Within MS1, Bi substituting for W in hP12-WB2 (space group P63/mmc) (25% Bi) is found to have a DOS within ~0.4 eV of E<sub>F</sub> of 0.233 states/eV per atom.
Sn substituting for Ga in Ca2Mg3Ga (space group R-3m) (1 in 4) was studied in OFR2, where its DOS within ~0.4 eV of E<sub>F</sub> equals 0.597 states/eV per atom.
Within rMS-RPBEl, the neutral Vac<sub>V</sub> defect in VB<sub>3</sub> (space group C2/m, no. 12) (24-atom supercell) is found to have a DOS within ~0.4 eV of E<sub>F</sub> of 0.227 states/eV per atom.
cubic K2ScRuO6 (space group Fm-3m) was studied in DFT-PBEsol, where its DOS within ~0.4 eV of E<sub>F</sub> equals 0.387 states/eV per atom.